Calculated properties

Experimentally, AlN (P63mc) has an ionisation energy of 9.5 eV (air-exposed epitaxial film, unchanged after sputter and anneal, synchrotron ARUPS).
Task: estimate the PBE result for the (110) surface of zinc-blende AlN (10.9 Å film).
Answer: E$_{vac}$ − E$_{VBM}$ 5.56 eV

Task: estimate the LDA result for a neutral vacant Sr site in SrAlGe in P$\bar{6}$m2, No. 187 (24-atom cell).
Answer: density of states within about 0.4 eV of the Fermi energy 0.325 states/eV per atom

Task: estimate the PBE result for the (10$\bar{1}$0) surface of PdTe$_2$ in P$\bar{3}$m1, No. 164 (17.7 Å film).
Answer: electron work function 4.72 eV

Q: What does PBE+D3(BJ) give for ZrSn$_2$PtSe$_8$ in P2/m, No. 10?
A: The formation energy per atom is -0.55 eV/atom.

Task: estimate the SevenNet-0+D3(BJ) (machine-learned potential) result for a sheet of BiSbTe3 in R3m (3 layers).
Answer: energy of cleavage 0.44 J m-2

Q: What does PBE give for a neutral Mg interstitial in Mg in Fm-3m (27-atom cell, from the pure elements) (remark: doubtful: it includes the strain energy of another functional's geometry)?
A: The energy of formation is 2.75 eV.

Task: estimate the PBE+D3(BJ) result for an ultrathin sheet of Mo2 Re1 S5 Se1 in Cm (1 layer).
Answer: formation energy per atom -0.66 eV/atom

Q: What does PBEsol give for the (110) surface of KIn3 in Fm-3m (10.7 Å film)?
A: The mean NN distance is 3.147 angstrom, the film thickness t from the outermost nuclear positions is 11.50 angstrom and the minimum nearest-neighbour distance is 2.971 angstrom.

Q: What does LDA give for the (010) surface of CdZnO$_2$ in Pmc2$_1$, No. 26 (6.1 Å film)?
A: The E$_{vac}$ − E$_{VBM}$ is 6.59 eV.

Task: estimate the PBE result for the (010) surface of PdNiGe2 in P21/m (5.3 Å film).
Answer: electron work function 4.43 eV

Q: What does PBEsol give for the (111) surface of Mg$_3$Cd in Pm$\bar{3}$m, No. 221 (5.1 Å film)?
A: The electron work function is 3.91 eV.

Q: What does PBE give for the (100) surface of Hf$_4$CP$_4$ in I4/mmm, No. 139 (4.5 Å film)?
A: The computed bandgap is 0.57 eV.

Task: estimate the PBEsol+D3(BJ) result for the (100) surface of CdZn2S2Se in I-4m2 (4.0 Å film) (remark: doubtful: it includes the strain energy of another functional's geometry).
Answer: surface energy 0.58 J m-2

Task: estimate the PBE+D3(BJ) result for Ga$_4$TeSe$_3$ in P3m1, No. 156.
Answer: a-axis lattice constant 3.859 angstrom and lattice parameter c 32.21 angstrom

Q: What does PBE give for Pt$_2$Pd$_6$SiGe$_7$ in Cm, No. 8?
A: The density of states within about 0.4 eV of the Fermi energy is 0.289 states/eV per atom.

Q: What does PET-OMat-S (machine-learned potential) give for CoPtNi in Imm2, No. 44?
A: The isotropic shear modulus μ (Hill approximation) is 92.21 GPa, the Young's modulus (Voigt–Reuss–Hill average) is 234.6 GPa, the VRH Poisson's ratio is 0.272, the longitudinal wave speed c$_L$ in a polycrystal is 4.624 km s⁻¹, the polycrystalline transverse sound velocity is 2.587 km s⁻¹ and the elastic-constant Debye temperature T$_D$ is 368.8 K.

Q: What does PBEsol give for ScInGa$_2$O$_6$ in R3, No. 146?
A: The bulk modulus K is 182 GPa.

Task: estimate the LDA result for Sb at the Si position in low cristobalite (SiO$_2$) (25% Sb).
Answer: net spin magnetisation per cell 1 μB and maximum spin magnetic moment on a single atom 0.182 μB

Task: estimate the LDA result for the (001) surface of MoCo2B4 in Immm (12.3 Å film).
Answer: density of states within about 0.2 eV of the Fermi energy 0.406 states/eV per atom

Task: estimate the r2SCAN result for TaNbO$_5$ in Pm, No. 6.
Answer: a-axis lattice constant 3.839 angstrom, unit-cell edge length b 3.853 angstrom and lattice parameter c 6.791 angstrom

Q: What does PBEsol give for Sb substituting for As in BaPd2As2 in P4/mmm (25% Sb)?
A: The density of states within about 0.4 eV of the Fermi energy is 0.500 states/eV per atom.

Q: What does MACE-MPA-0 (machine-learned potential) give for InGaAlAs$_3$ in Imm2, No. 44?
A: The isotropic shear modulus μ (Hill approximation) is 26.67 GPa, the Young's modulus (Voigt–Reuss–Hill average) is 70.00 GPa, the VRH Poisson's ratio is 0.312, the H$_V$ (empirical estimate) is 4.028 GPa, the longitudinal wave speed c$_L$ in a polycrystal is 4.540 km s⁻¹ and the polycrystalline transverse sound velocity is 2.372 km s⁻¹.

Task: estimate the PBE result for a neutral interstitial B atom in W$_2$MoN$_3$ in P$\bar{6}$m2, No. 187 (under +2% of biaxial strain in the (0001) plane, 24-atom cell, from the pure elements) (remark: doubtful: it includes the strain energy of another functional's geometry).
Answer: energy of formation 1.71 eV

Q: What does r2SCAN give for a sheet of SnGeSe$_2$ in Pmc2$_1$, No. 26 (3 layers) (remark: doubtful)?
A: The E$_{vac}$ − E$_{VBM}$ is 3.86 eV.